Computed values

| crystal | system | method | remark | result |
|---|---|---|---|---|
| atomic H adlayer on Rh(100) | surface cell area 1.16 nm² | r2SCAN+rVV10//rev-vdW-DF2 | - | E_f per adsorbate at 0.9 nm⁻² (average, referenced to H2(g)) -0.64 eV; E_f per adsorbate at 2.6 nm⁻² (average, referenced to H2(g)) -0.65 eV; E_f per adsorbate at 5.2 nm⁻² (average, referenced to H2(g)) -0.65 eV; E_f per adsorbate at 7.7 nm⁻² (average, referenced to H2(g)) -0.63 eV; E_f per adsorbate at 10.3 nm⁻² (average, referenced to H2(g)) -0.62 eV; E_f per adsorbate at 13.8 nm⁻² (average, referenced to H2(g)) -0.62 eV |
| adlayer of Me-amd on Al/Cu-terminated θ-CuAl2(101) | 1.41 nm² cell, Me-amd: N,N'-dimethylacetamidinate | rev-vdW-DF2 | not checked against measurements; the surface itself rearranges | adlayer formation energy per adsorbate at 2.1 nm⁻², from CH4(g), NH3(g) and H2(g) 2.95 eV; adlayer formation energy per adsorbate at 2.8 nm⁻², from CH4(g), NH3(g) and H2(g) 3.00 eV |
| iridium (100) surface with adsorbed Al(CH3) | surface cell area 1.19 nm² | RPBE//rev-vdW-DF2 | not checked against measurements; a forced packing, past saturation | average formation energy per adsorbate at a coverage of 10.9 nm⁻², relative to bulk Al and gas-phase CH4 and H2 -0.76 eV; average formation energy per adsorbate at a coverage of 11.8 nm⁻², relative to bulk Al and gas-phase CH4 and H2 -0.39 eV; average formation energy per adsorbate at a coverage of 13.4 nm⁻², relative to bulk Al and gas-phase CH4 and H2 0.35 eV |
| an adlayer of atomic C on Al-terminated D023-ZrAl3(110) | 1.47 nm² cell | r2SCAN+rVV10//rev-vdW-DF2 | not checked against measurements; the surface itself rearranges; at best metastable in rev-vdW-DF2 | ΔEf per adsorbate at 10.2 nm^-2 vs. CH4(g) and H2(g), mean 1.99 eV |
| an adlayer of atomic C on Al-terminated Ni2Al3(10-11) | 1.21 nm² cell | optB88-vdW//rev-vdW-DF2 | not checked against measurements; lies above a mixture of thinner and denser layers in rev-vdW-DF2 | ΔEf per adsorbate at 5.0 nm^-2 vs. CH4(g) and H2(g), mean 1.60 eV |